Calculated properties

compound; space group; case; theory; remark; net moment [μB/atom]; experiment
HfVS4; -; sheet, +0.8% uniaxial strain in its plane, at right angles to a shortest lattice vector; PBE; -; 0.2; -
monoclinic CoI₂; C2/m; -; PBE; -; 0.2; -
η-Fe₂C; -; +3% biaxial (100) strain at constant perpendicular cell length; LDA; -; 1.2; unstrained Fe2C (χ, C2/c): saturation moment per atom = 1.17 μB
rhombohedral LiMnF₃; R3̄c; -; HSE06; not the ground state; 1.0; -
trigonal Eu₅Ta₄O₁₅; P3̄m1; -; PBE+U; -; 1.5; -
orthorhombic TiWAl₄; F222; -; PBE; -; 0.2; -
rhombohedral InCrO₃; R3c; (112̄0) plane strained biaxially by +2%; HSE06; -; 0.6; -
orthorhombic Fe₂SSe; C222; -; WC; -; 0.0; -
orthorhombic LiFeF₃; Cmc2₁; -; PBE+U; -; 0.0; -
tetragonal Sr₂RuNbO₆; P4/mmm; -; r2SCAN; -; 0.1; -
monoclinic CoCrGe₂; P2₁; -; PBE; -; 0.2; -
CoCl2; -; sheet, +1.2% biaxial strain in its plane; LDA (VWN)+U; -; 1.0; -
tetragonal MnPtNi₆; P4/mmm; at a pressure of 5 GPa; PBE; -; 0.9; -
monoclinic Mn₂ZnS₃; C2/c; -; r2SCAN; not the ground state; 1.6; -
hexagonal Ti₃Co₃Ge₂Si; P6̄2m; -; LDA; -; 0.0; -
monoclinic CdMnTe₂; Cm; uniaxial strain ε = +3% along [100]; PBE; -; 0.0; -